With DD-PBE0 on HSE06 geometries, we obtain for a Ge–Sc defect pair ($\mathrm{Ge_{Al}}$–$\mathrm{Sc_{Al}}$) in w-AlN (charge 0, spin 1/2, about C1 symmetry, nucleus: Al with 4 N at 1.87 to 1.90 Å, 3.17 Å from the atom with the most spin) (remark: this charge is never the stable one; the isotropic part lacks core polarization) an isotropic hyperfine parameter a for ²⁷Al of 18.0 MHz and a ²⁷Al dipolar hyperfine coupling b (A$_{∥}$ = a$_{iso}$ + 2b) of 1.45 MHz.

Calculations on a Si–Si defect pair ($\mathrm{Si_{Al}}$–$\mathrm{Si_{Al}}$) in θ-Al$_{2}$O$_{3}$ (C2/m, monoclinic) (charge -1, spin 1/2, on the Al site with 4 O at a mean 1.77 Å and the Al site with 6 O at a mean 1.93 Å, about Cs symmetry, nucleus: Al with 4 O at 1.77 to 1.82 Å, 2.72 Å from the atom with the most spin, mean of 2 alike) with r2SCAN on HSE06 geometries (remark: this charge is never the stable one; the isotropic part lacks core polarization) yield an isotropic hyperfine parameter a for ²⁷Al of 76.7 MHz and a ²⁷Al dipolar hyperfine coupling b (A$_{∥}$ = a$_{iso}$ + 2b) of 11.6 MHz.